First-principles data

Calculations on one CO2 molecule in CH<sub>2</sub>-bridged OSG (SiCOH) with CH<sub>2</sub> at 25% of the bridging sites (modeled as Si<sub>32</sub>C<sub>16</sub>O<sub>48</sub>H<sub>32</sub>) with r²SCAN on r²SCAN+rVV10 geometries (remark: not checked against measurements; the glass is a bond-switching model) yield an E(host + gas) − E(host) − E(free gas) at the most stable site (median of 5 cells) of -0.17 eV.
Calculations on one CO2 molecule in low-density amorphous form of SiO<sub>2</sub> with PBE0-D3(BJ) on r²SCAN+rVV10 geometries (remark: not checked against measurements; the glass is a bond-switching model) yield an E(host + gas) − E(host) − E(free gas) at the most stable site (median of 5 cells) of -0.40 eV.
Calculations on one CH4 molecule in hydrogenated a-SiCN containing 39 atom % H (Si<sub>36</sub>N<sub>22</sub>C<sub>28</sub>H<sub>54</sub> supercell) with PBE0-D3(BJ) on r²SCAN+rVV10 geometries (remark: not checked against measurements; the glass is a bond-switching model) yield an E(host + gas) − E(host) − E(free gas) at the most stable site (median of 5 cells) of -0.30 eV.
With rev-vdW-DF2 on r²SCAN+rVV10 geometries, we obtain for one H2O molecule in non-crystalline Al<sub>2</sub>O<sub>3</sub> (remark: not checked against measurements; a learned potential made the glass; for the intact gas, which may also react with the glass) an E(host + gas) − E(host) − E(free gas) at the most stable site (median of 5 cells) of -0.52 eV.
Calculations on one Kr atom in porous OSG (SiCOH) with CH3/Si = 2/3 (Si<sub>27</sub>C<sub>18</sub>O<sub>45</sub>H<sub>54</sub> cell) with r²SCAN on r²SCAN+rVV10 geometries (remark: not checked against measurements; the glass is a bond-switching model) yield an E(host + gas) − E(host) − E(free gas) at the most stable site (median of 5 cells) of -0.07 eV.
With PBE0-D3(BJ) on r²SCAN+rVV10 geometries, we obtain for one Ne atom in hydrogenated amorphous silicon carbide (a-SiC:H, 42 at.% H, Si<sub>40</sub>C<sub>44</sub>H<sub>60</sub> cell) (remark: not checked against measurements; the glass is a bond-switching model) an E(host + gas) − E(host) − E(free gas) at the most stable site (median of 5 cells) of -0.02 eV.
With PBE0-D3(BJ) on r²SCAN+rVV10 geometries, we obtain for one N2 molecule in amorphous SiO<sub>2</sub> (OH/Si = 1/6, modeled as Si<sub>36</sub>O<sub>75</sub>H<sub>6</sub>) (remark: not checked against measurements; the glass is a bond-switching model) an E(host + gas) − E(host) − E(free gas) at the most stable site (median of 5 cells) of -0.29 eV.
With rev-vdW-DF2 on r²SCAN+rVV10 geometries, we obtain for one triplet O2 molecule in amorphous phosphosilicate with a 1:8 phosphorus-to-silicon atom ratio (represented by Si<sub>32</sub>P<sub>4</sub>O<sub>74</sub>) (remark: not checked against measurements; the glass is a bond-switching model; the search can miss sites where the gas takes an electron or reacts) an E(host + gas) − E(host) − E(free gas) at the most stable site (median of 5 cells) of -0.26 eV.